{"formula": "Cl1 Cs4 I4 Tl1", "sg": "#79", "xc": "r2SCAN+SOC", "average volume per atom [Å3/atom]": 53}
{"formula": "Ba1 Cu4 O4 Sr1", "sg": "#119", "xc": "LDA", "E_mix (ref. BaCu2O2 and SrCu2O2, both I41/amd) [meV atom⁻¹]": 9.223}